At the optB88-vdW//rev-vdW-DF2 level, the reaction MoOCl* → MoCl* + O* on Mo(111) (remark: this method puts whole depositions too far uphill) shows a ΔrE for separately adsorbed species of 0.14 eV.
At the RPBE//r²SCAN+rVV10 level, the reaction C5H5* + H* → CpH (ligand's removal by adsorbed hydrogen; following CpH → C5H5* + H*) on Ir(111) surface, no adsorbates or surface termination groups (1.02 nm² cell) (remark: not checked against measurements) shows a ΔE to the non-interacting products (reaction energy) of 0.89 eV, an energy of reaction to the adsorbed products (desorption not included) of 0.44 eV and an energy of desorption of the gaseous product of 0.45 eV.